Computed values

crystal  symmetry  case  theory  remark  result  measured
ScTaAl4  No. 216  neutral Ta vacancy, 24-atom simulation cell  HSE  doubtful  DOS within ~0.4 eV of E_F 0.178 states/eV per atom  -
ordered Ba0.5Sr0.5NiPb3  No. 38  -  GGA-PBEsol  -  formation energy per atom -0.29 eV/atom  -
cubic BaF2  -  -  HISS  -  VRH shear modulus G 26.99 GPa; Young's modulus (Voigt–Reuss–Hill average) 70.56 GPa; c11 96.29 GPa; c12 43.29 GPa; c44 27.33 GPa; isotropic Poisson ratio (VRH) 0.307  shear modulus = 25.1 GPa (frankdicksonite, 298 K), Young's modulus = 65.6 GPa (295 K, Hill average of single-crystal elastic constants), C11 = 90 GPa (300 K), C12 = 41.57 GPa (single crystal, 298 K), C44 = 25.68 GPa (single crystal, 298 K), Poisson's ratio = 0.31 (fluorite)
MgRhPdZn  No. 216  substitutional Ca impurity at the Mg site, substituted fraction x = 1/8  r²SCAN  -  a 6.140 Å; ⟨d_NN⟩ (dopant site, 8-fold coordination) 2.739 Å; change in average atomic volume 2.004 %  -